Task: estimate the r2SCAN+rVV10 result for orthorhombic Rb2 S4 W1 in Pnma, No. 62 (remark: without LO-TO splitting).
Answer: top optical phonon 497 cm⁻¹

In experiments on Na1 Sb1 Te2 (cubic, Fm-3m), the density is 5.24 g/cm³ (X-ray density, metastable, quenched).
Task: estimate the r2SCAN+rVV10 result for tetragonal Na1 Sb1 Te2 in I4$_{1}$/amd, No. 141.
Answer: density 5.49 g/cm³, cohesive energy 2.74 eV/atom and states at Fermi level 0.05 per eV per atom

Q: What does LDA give for rhombohedral Ag2 Li1 Pd2 in R-3m, No. 166 (compare: mixture)?
A: The volume in LDA is 14.42 Å³ per atom and the formation energy in LDA is -0.188 eV per atom.

Task: estimate the r2SCAN result for Lu2RuZn in Fm-3m.
Answer: density 11.14 g/cm³, energy above competing phases 52 meV/atom, cohesive energy 4.55 eV/atom and states at Fermi level 0.54 per eV per atom

Task: estimate the r2SCAN+rVV10, averaged at 300 K result for orthorhombic Cu2 K1 S4 Ta1 in Ama2, No. 40.
Answer: mean hole mass 1.54 mₑ

Task: estimate the r2SCAN result for rhombohedral Au1 O2 Sc1 in R-3m, No. 166.
Answer: energy of formation -2.43 eV per atom

Q: What does r2SCAN give for tetragonal Ba7 Na1 Pt1 in I4mm, No. 107?
A: The energy of formation is -0.24 eV per atom.

Q: What does r2SCAN give for LiCuF4 in I4/mcm?
A: The density is 3.88 g/cm³, the energy above competing phases is 91 meV/atom and the cohesive energy is 3.60 eV/atom.